Simulation summary

formula & space group & case & method & remark & result \\
\hline
BaCu2TiTe3Se & P1 & - & PET-OMat-S (machine-learned potential) & - & lowest ω$_{opt}$(Γ) (< 0 if imaginary) 22.70 1/cm \\
InAl3P2As2 & R3m & -1% biaxial strain in the (0001) plane & DFT-HSE06 & - & calculated electronic band gap 1.9 eV \\
Ca$_2$SrBa$_3$S$_6$ & Cm, No. 8 & - & DFT-r2SCAN & - & lattice parameter a 22.57 Å; b-axis length 4.319 Å; cell parameter along the c axis 7.493 Å; mass density 3.722 g/cm3; average nearest-neighbour interatomic distance 3.002 Å; ∠(a, c) of the conventional cell 109.4 deg \\
In$_3$N$_2$As & P6$_3$mc, No. 186 & - & r2SCAN+rVV10 & - & calculated electronic band gap 0.0 eV \\
Bi$_3$SbP$_4$S$_4$ & P1, No. 1 & - & optB88-vdW & doubtful: the reference from which the result counts may be unsound & energy of mixing ΔE$_{mix}$ (reference states: SbPS and BiPS, both in space group P1) -6.978 meV per atom \\
Bi$_3$SbO$_2$Te$_4$ & Cm, No. 8 & - & DFT-HSE06 & - & calculated E$_g$ (direct) 1.287 eV \\
ZnSiAs2 & R3m & +1% biaxial strain in the (11-20) plane & SG4 & - & average DOS within approximately ±0.2 eV of the Fermi level 0.157 states/eV per atom; average v$_F$ 4.415 10⁵ m/s; strain energy 1.547 meV per atom; average in-plane stress (tensile positive) 1.095 GPa \\
In$_4$NPSb$_2$ & I$\bar{4}$, No. 82 & - & DFT-PBEsol & - & elastic-constant Debye temperature T$_D$ 235.6 K \\